Simulation summary

At the r²SCAN ΔSCF on r²SCAN+rVV10 geometries level, a C atom (in C7H12HfNO; bonded to 3 H and N; one of 2 alike) of the adsorbed product of the step O-Hf(C5H5)(NMe2)2* + H2O → O-Hf(C5H5)(NMe2)(OH)* + HNMe2 (earlier: HfCp(NMe2)3 binds at O-H and loses NMe2 as HNMe2) on a-HfO2 (6.7 OH/nm²) (surface concentration Γ = 0.84 nm⁻²) (remark: its lab check passed, but had no case like this; one small patch, and a learned potential made the glass; the product may have lower forms) shows a C 1s binding energy (referenced to the vacuum level of the adsorbate-free surface, calibrated to one measured line) of 290.06 eV. At the PBEsol ΔSCF on r²SCAN+rVV10 geometries level, a C atom (bonded to H and 2 C, and to Mo of the surface; one of 2 alike) of intact adsorbed CpH on bare Mo(110) (coverage 0.89 per nm²) (remark: its lab check passed, but had no case like this) shows a C 1s core-level binding energy (CLBE, Fermi-level reference, aligned to one measured peak) of 284.53 eV.